First-principles data

| formula | space group | case | method | VBM depth below vacuum [eV] |
|---|---|---|---|---|
| La2ScAlO6(1 1 2) | P21/c, no. 14 | - | r2SCAN meta-GGA | 6.11 |
| KBiTe2(1 0 0) | Fd-3m, no. 227 | - | r2SCAN meta-GGA | 4.83 |
| ordered LiBa0.75Sr0.25P(10-13) | P-3m1, no. 164 | - | r2SCAN meta-GGA | 2.87 |
| boron fluoride oxide (BOF) | Pca21, no. 29 | (0 1 0) facet | r2SCAN meta-GGA | 10.88 |